Compound, Theory, Remark, Activation barrier from the separately adsorbed reactants [eV]
surface reaction CH3C(O)O(ads) + O(ads) → CH2C(O)O(ads) + OH(ads) on Ru(10-15), rev-vdW-DF2, "this method missed its lab check; the barrier may be too low, as DFT didn't follow the whole path", 1.84
reaction Mo((CH3)3CN)2(N(CH3)2)2* + O* → Mo((CH3)3CN)2(CH3NCH2)(N(CH3)2)* + OH* on Mo(321), r2SCAN+rVV10//rev-vdW-DF2, "the same calculation in rev-vdW-DF2 missed its lab check; only an estimate, as no saddle converged", 1.06
the reaction Rh(CH2CHCH2)(CO)2* + H* → Rh(CO)2* + CH3CHCH2* on Rh(211), optB88-vdW//rev-vdW-DF2, "the same calculation in rev-vdW-DF2 missed its lab check; the saddle is only one stage's, and another may be higher; DFT didn't follow the whole path", 0.98